DFT results

CaRh2Sb2 (C2/m) was studied in DFT (r2SCAN), where its colour CIELAB (L*) equals 74, its colour CIELAB (a*) equals -2, its colour CIELAB (b*) equals 5 and its colour CIELAB (C*) equals 6.